Simulation summary

[AM05] ScGaAl2N4 (P3m1), P3m1 order with 40% unlike pairs: energy relative to the P3m1 ordering with 20% unlike pairs = 2.426 meV/atom
[MACE-MPA-0 (machine-learned potential)] InGaSc2N4 (P3m1), P3m1 order with 10% unlike pairs: energy relative to the P3m1 ordering with 20% unlike pairs = -22.32 meV/atom
[Stillinger-Weber (force field)] Zn4S2SeTe (P3m1, no. 156), P3m1 atomic arrangement with 40% mixed pairs: energy relative to the P3m1 ordering with 20% unlike pairs = 3.449 meV/atom
[PW91] Hg4S2SeTe (P3m1, no. 156), P3m1 atomic arrangement with 40% mixed pairs (remark: doubtful: it includes the strain energy of another functional's geometry): energy relative to the P3m1 ordering with 20% unlike pairs = 0.607 meV/atom
[PET-OMat-S (machine-learned potential)] Hf2SSeTe2 (P3m1, no. 156), P3m1 atomic arrangement with 10% mixed pairs (remark: doubtful: it includes the strain energy of another functional's geometry): energy relative to the P3m1 ordering with 20% unlike pairs = 4.515 meV/atom
[r²SCAN] SnSSe (P3m1), P3m1 order with 40% unlike pairs (remark: doubtful: it includes the strain energy of another functional's geometry): energy relative to the P3m1 ordering with 20% unlike pairs = 2.696 meV/atom
[AM05] ordered Sn0.125Ge0.625Si0.25 (P3m1, no. 156), P3m1 atomic arrangement with 10% mixed pairs: energy relative to the P3m1 ordering with 20% unlike pairs = 0.011 meV/atom
[GGA-PBE] Zn2CdMgO4 (P3m1, no. 156), P3m1 atomic arrangement with 10% mixed pairs: energy relative to the P3m1 ordering with 20% unlike pairs = 0.014 meV/atom